Calculated properties

YGaF6 (Fm-3m), neutral gallium monovacancy, relative to the pure elements, supercell of 32 atoms | DFT-PBEsol | formation energy 15.1 eV